First-principles data

hybrid DFT (HSE06) run on monoclinic HfO2 (P21/c), In on Hf's site next to a vacancy of O, on the O site with 3 Hf neighbours at a mean 2.08 Å, net spin 0 μB at charge +1 and 1 μB at charge 0 (remark: one charge is never the lowest (negative U)) finished: configuration coordinate displacement ΔQ for the +1/0 transition = 4.46 amu^½ Å, maximum ionic displacement between the +1 and 0 charge states = 0.32 Å